Calculated properties

- pair of neutral Sr and I atoms in vacuum, lowest potential curve found, separated-atom asymptote set to zero: scalar-relativistic r2SCAN (remark: not checked against measurements) pair interaction energy at an interatomic distance of 0.35 Å 7991.7 eV, pair interaction energy at an interatomic distance of 0.4 Å 5493.3 eV, pair interaction energy at an interatomic distance of 0.45 Å 3914.5 eV, pair interaction energy at an interatomic distance of 0.5 Å 2896.5 eV, pair interaction energy at an interatomic distance of 0.6 Å 1690.4 eV, pair interaction energy at an interatomic distance of 0.7 Å 1010.6 eV
- pair of neutral H and Pt atoms in vacuum, lowest potential curve found, separated-atom asymptote set to zero: scalar-relativistic r2SCAN (remark: not checked against measurements) pair interaction energy at an interatomic distance of 0.07 Å 8432.1 eV, pair interaction energy at an interatomic distance of 0.1 Å 4796.6 eV, pair interaction energy at an interatomic distance of 0.125 Å 3276.6 eV, pair interaction energy at an interatomic distance of 0.15 Å 2338.5 eV, pair interaction energy at an interatomic distance of 0.2 Å 1295.8 eV, pair interaction energy at an interatomic distance of 0.25 Å 789.4 eV